First-principles data

| formula | system | theory | remark | (0/-1) charge transition level above the VBM of β-Ga₂O₃ [eV] |
|---|---|---|---|---|
| Ga vacancy near the interface of amorphous Al2O3 on β-Ga2O3(-201) | site 2.3 Å deep in the β-Ga₂O₃ layer from interface 1 | r2SCAN | one site in one model; one charge is only metastable; includes a wider rearrangement of the stack; the same calculation in HSE06 missed its lab check | -0.09 |